Computed values

crystal  space group  method  remark  Pugh's ratio B/G  longitudinal sound velocity vL [km/s]  speed of sound (transverse waves) [km/s]  average sound velocity [km/s]  Debye temperature TD [K]  amorphous limit of the lattice thermal conductivity [W/m·K]
Ca2 Ge1 Zn1  P21/m, no. 11  r2SCAN  metallic, and in good metals electrons carry most of the heat  1.34  4.90  3.00  3.31  337  0.71